Calculated properties

Crystal, Symmetry, Case, Method, Remark, Result
monoclinic La2Ir2Zn3, "C2/m, monoclinic", -, DFT (r2SCAN), -, field gradient Vzz (Ir) 36.5 ×10²¹ V/m²; field gradient's asymmetry (Ir) 0.66
monoclinic ordered Ge0.3125Si0.6875, "Cm, monoclinic", "vacancy on the silicon sublattice, Wyck. 2a, frac. coords. 1.0 0 0.5", DD-RSH-CAM, further charges may be stable, transition level above valence band (0/-1) 0.50 eV; transition level below conduction band (0/-1) 0.48 eV
SbAsTe3, C2/m, holes, HSE06 + SOC, -, "highest power factor over relaxation time (with a coefficient of at least 100 microvolt per K, 600 K) 37 ×10¹⁰ W/(m K² s)"
tetragonal ordered Zr0.75Ti0.25O2, "I-42m, tetragonal", "niobium incorporated on the zirconium sublattice, 4d (0, 0.5, 0.25), growth limit minimizing the defect's ΔH_f", r²SCAN with HSE06 band edges, further charges may be stable, formation energy with Fermi level in mid gap -0.93 eV
SrLa2Co, R3m, -, DFT (r2SCAN), -, quadrupole coupling size (Co) 10.0 MHz; highest NQR line (Co) 2.15 MHz
wolframite-type InVO4, P2/c, V on In's site, DD-RSH-CAM, further charges may be stable, transition level above valence band (+1/0) 2.44 eV; transition level below conduction band (+1/0) 1.43 eV
tetragonal PbTiO3 (210) covered by pyrite-type PtAs2 (100), -, -, r²SCAN+rVV10 with HSE06 band edges, -, valence offset (film less substrate) 1.63 eV; conduction offset (film less substrate) -0.57 eV
Bi2InTe4, R-3m, -, r²SCAN+rVV10, -, lowest plasmon 14.54 eV; width of hyperbolic range 0.02 eV